Simulation summary

Task: estimate the r²SCAN+D3(BJ)-ATM result for Ti₂BN (Cmcm).
Answer: electronic density of states near the Fermi level (within about 0.2 eV) 0.350 states/eV per atom

Q: What does r²SCAN give for CaNiAuSi₂ (I-4m2)?
A: The ρ_calc is 6.894 g/cc, the mean NN distance is 2.556 Å, the lattice constant a is 4.136 Å, the cell parameter along the c axis is 9.910 Å and the mean Au-site bond distance (CN = 4) is 2.437 Å.

Task: estimate the PET-MAD-S 1.6 (machine-learned potential) result for Rb2Mg2PBi (P4mm).
Answer: formation enthalpy -0.7 eV/atom

Task: estimate the optB88-vdW result for ZrTiSe₂Te₂ (P3m1).
Answer: electronic density of states near the Fermi level (within about 0.2 eV) 0.354 states/eV per atom

Task: estimate the LDA result for SnSi5C6 (C222).
Answer: calculated lowest direct band-gap energy E_dir 1.507 eV

Q: What does HSE give for Ca2Sn3Al (Cm) (on the lattice of Ca2Ga3Al)?
A: The calculated E_g is 0.0 eV.

Q: What does OFR2 give for Sn₂GeSi₅ (P3m1) (+1.6% biaxial strain in the (0001) plane, other dimensions held)?
A: The calculated E_g is 0.0 eV.

Task: estimate the GGA-PBEsol result for Ca2Au3Ga (Pmm2).
Answer: G_H 21.50 GPa, Hill-averaged Young's modulus 58.06 GPa, Poisson's ratio (Voigt–Reuss–Hill average) 0.351, longitudinal sound speed in the polycrystalline material 3.133 km/s, transverse sound velocity v_t of the polycrystalline aggregate 1.503 km/s and elastic-constant Debye temperature T_D 180.8 K